At the BEEF-vdW on rescaled rev-vdW-DF2 geometries level, the Si-terminated CoSi2(111) surface with one Si atom at 4.5 Å depth replaced by Al (remark: the same calculation in rev-vdW-DF2 missed its lab check on pure metals; the thin clean slab is slightly more stable with its upper planes slid) shows an Al_Si defect formation energy with chemical potentials from solid Al and solid Si of 0.11 eV and an E_segr from a like site at 6.1 Å depth to this site (negative if exothermic) of 0.01 eV.
According to PBEsol on r2SCAN geometries, Ta-site Sn in amorphous Ta4N5 (avg. over sites) (remark: not checked against measurements; a learned potential made the glass) has an E_sub (vs. bulk Sn and bulk Ta) of 3.37 eV.
At the rev-vdW-DF2 level, Si in place of one Pd atom 2.3 Å below the Pd(111) surface (remark: this method missed its lab check on pure metals) shows a Si_Pd defect formation energy with chemical potentials from solid Si and solid Pd of -2.01 eV and an E_segr from a like site at 4.5 Å depth to this site (negative if exothermic) of -0.07 eV.
According to rev-vdW-DF2, I in place of one Ni atom 4.2 Å below the Al/Ni-terminated NiAl(110) surface (remark: this method missed its lab check on pure metals) has a substitution energy with I referenced to HI(g) − ½ H2(g) and Ni to ferromagnetic bulk Ni of 5.94 eV.
According to BEEF-vdW on rescaled rev-vdW-DF2 geometries, substitutional Ta at a top-layer Si site of the Si-terminated NiSi2(111) surface (Ta displaced from the lattice site after relaxation) (remark: the same calculation in rev-vdW-DF2 missed its lab check on pure metals) has a Ta_Si defect formation energy with chemical potentials from solid Ta and solid Si of 0.57 eV and an E_segr from a like site at 4.6 Å depth to this site (negative if exothermic) of -0.24 eV.
According to BEEF-vdW on rescaled rev-vdW-DF2 geometries, the Si-terminated PtSi(011) surface with one Si atom at 3.1 Å depth replaced by P (indices refer to a cell with b < a < c) (remark: the same calculation in rev-vdW-DF2 missed its lab check on pure metals) has a substitutional incorporation energy (P source: gaseous PH3 minus 3/2 H2, Si sink: crystalline Si) of 0.89 eV and an E_segr from a like site at 5.1 Å depth to this site (negative if exothermic) of 0.12 eV.
According to RPBE on rescaled rev-vdW-DF2 geometries, germanium incorporated at one Si lattice site 3.1 Å beneath the Si-terminated (111) surface of TiSi2 (C54) (c > b > a cell setting) (remark: the same calculation in rev-vdW-DF2 missed its lab check on pure metals; the clean surface is partly reconstructed) has a Ge_Si defect formation energy with chemical potentials from solid Ge and solid Si of 0.35 eV and an E_segr from a like site at 4.4 Å depth to this site (negative if exothermic) of 0.00 eV.
At the RPBE on rescaled rev-vdW-DF2 geometries level, sulfur substituted for one titanium atom lying 1.3 Å beneath the aluminum-terminated (110) surface of gamma TiAl (orientation given in four-atom-cell notation) (remark: the same calculation in rev-vdW-DF2 missed its lab check on pure metals) shows a substitution energy ΔE_sub (S reservoir: H2S gas minus H2, Ti reservoir: solid Ti) of 0.35 eV and an E_segr from a like site at 4.2 Å depth to this site (negative if exothermic) of -0.33 eV.
At the r2SCAN+rVV10 on rescaled rev-vdW-DF2 geometries level, O-doped Nb(110) (one substitutional O in the topmost layer) (O displaced from the lattice site after relaxation) (remark: the same calculation in rev-vdW-DF2 missed its lab check on pure metals; metastable, as the impurity lies lower away from the site) shows a substitution energy ΔE_sub (O reservoir: H2O gas minus H2, Nb reservoir: solid Nb) of -1.28 eV and an E_segr from a like site at 4.6 Å depth to this site (negative if exothermic) of -1.39 eV.
According to RPBE on rescaled rev-vdW-DF2 geometries, substitutional Ag at the Ir site 0.3 Å below the Al/Ir-terminated IrAl(110) surface (remark: the same calculation in rev-vdW-DF2 missed its lab check on pure metals) has an Ag_Ir defect formation energy with chemical potentials from solid Ag and solid Ir of 0.75 eV and an E_segr from a like site at 4.4 Å depth to this site (negative if exothermic) of -1.49 eV.
According to RPBE on rescaled rev-vdW-DF2 geometries, Cu(100) with one Cu atom 1.8 Å below the surface replaced by Ti (remark: the same calculation in rev-vdW-DF2 missed its lab check on pure metals) has a Ti_Cu defect formation energy with chemical potentials from solid Ti and solid Cu of 0.03 eV and an E_segr from a like site at 5.4 Å depth to this site (negative if exothermic) of -0.09 eV.
According to RPBE on rescaled rev-vdW-DF2 geometries, Mg substituting for one Ni atom at a depth of 0.3 Å in Ni/Si-terminated NiSi(111) (indexed with b < a < c, Mg off-site after relaxation) (remark: the same calculation in rev-vdW-DF2 missed its lab check on pure metals) has a substitution energy of Mg for Ni relative to solid Mg and ferromagnetic bulk Ni of 0.73 eV and an E_segr from a like site at 4.0 Å depth to this site (negative if exothermic) of -1.69 eV.